When a neutral vacant H site (site 1 of 2) in GeSH₂ (Cm) (36-atom cell) is calculated with EV93, the total spin magnetic moment of the cell is 0.999 Bohr magnetons and the maximum local spin moment is 0.263 Bohr magnetons.
When the Ir₃Rh₃Pt (0001) surface (R3̄) (8.8 Å film) is calculated with MACE-MPA-0 (machine-learned potential), the surface energy per unit area is 2.15 J m-2.